r2SCAN meta-GGA run on alpha-Al2O3 in R-3c, P on Al's site, net spin 1 μB at charge -3 and 0 μB at charge -4 (remark: one charge is never the lowest (negative U); an unsure charge correction; such barriers missed their lab check, and real ones can be far lower) finished: classical electron-capture energy barrier from the crossing of the configuration-coordinate curves, initial charge -3 = 0.19 eV, Eb (Marcus), electron capture, q = -3 = 0.16 eV
PBE0-D3(BJ)//ωB97X-D3(BJ) run on gaseous MnO, name: manganese monoxide finished: vertical ionisation energy (VIE) = 8.78 eV